DFT results

Task: estimate the rev-vdW-DF2 result for the band of the Hf-O stretch of OH bonded to Hf (mixed with the bend of OH bonded to Hf and Si; the 2nd highest in wavenumber of 3 such; one mode per cell) at the reacting site after the step O-Hf(C5H5)(OH)2* + H2O → O-Hf(OH)3* + CpH (earlier: HfCp(NMe2)3 binds at O-H and loses NMe2 as HNMe2, then H2O replaces the grafted group's NMe2 with OH, releasing HNMe2 (twice)) on α-cristobalite SiO₂(101) surface with 4.9 single silanol groups per nm² (slab model with a cell area of 1.6 nm²) (remark: the product may have lower forms).
Answer: average length of the stretching bonds 1.991 angstrom